Task: estimate the SevenNet-0 (machine-learned potential) result for an iodine-for-tellurium substitution (site 6 of 6) in MgZn5Te6 (space group P1, triclinic) (1/12 substitution).
Answer: substitution energy -0.2 eV

Q: What does PET-OMAD-S (machine-learned potential) give for substitutional phosphorus in diamond-cubic germanium (1/54 substitution)?
A: The substitution energy is 0.3 eV.

Task: estimate the GGA-PBEsol result for a cobalt-for-copper substitution in MoSi2-type Hf2Cu (space group I4/mmm, tetragonal) (-0.8% (001) epitaxial strain, dopant fraction 1/9).
Answer: substitution energy -0.3 eV

Task: estimate the GGA-PBEsol result for a titanium-for-zirconium substitution in ordered Hf0.25Zr0.75C (space group Pm-3m, cubic) (1/12 substitution).
Answer: substitution energy 0.5 eV

Q: What does r2SCAN+rVV10 give for a phosphorus-for-germanium substitution in Ti4GeC3 (space group P-43m, cubic) (1/4 substitution) (remark: doubtful: it includes the strain energy of another functional's geometry)?
A: The substitution energy is -2.6 eV.

Q: What does GGA-PBE give for substitutional antimony in sulfur (S) (space group P3221, trigonal) (1/27 substitution)?
A: The substitution energy is 0.4 eV.

Q: What does PBE+D3(BJ) give for a mercury-for-aluminum substitution in AlAsN2O (space group Cc, monoclinic) (1/6 substitution) (remark: doubtful: it includes the strain energy of another functional's geometry)?
A: The substitution energy is 7.5 eV.

Q: What does LDA give for substitutional iodine in trigonal selenium (space group P3221, trigonal) (1/27 substitution) (remark: doubtful: it relaxed to a cell whose proportions differ from the given one's by over 8%)?
A: The substitution energy is 0.4 eV.

Task: estimate the PET-MAD-S 1.6 (machine-learned potential) result for a tin-for-indium substitution (site 2 of 2) in ordered In0.4Ga0.4Al0.2Sb (space group Cm, monoclinic) (1/6 substitution).
Answer: substitution energy 0.6 eV

Task: estimate the GGA-PBE result for a sodium-for-potassium substitution (site 1 of 2) in KAuC2N2 (space group R-3, rhombohedral) (1/6 substitution).
Answer: substitution energy 0.4 eV

Task: estimate the GGA-PBEsol result for a chlorine-for-oxygen substitution (site 1 of 2) in yttrium scandate (YScO3) (space group R32, rhombohedral) (1/18 substitution).
Answer: substitution energy 4.2 eV

Q: What does GGA-PBEsol give for a germanium-for-antimony substitution in silver antimonate (AgSbO3) (space group Fd-3m, cubic) (1/8 substitution)?
A: The substitution energy is 0.5 eV.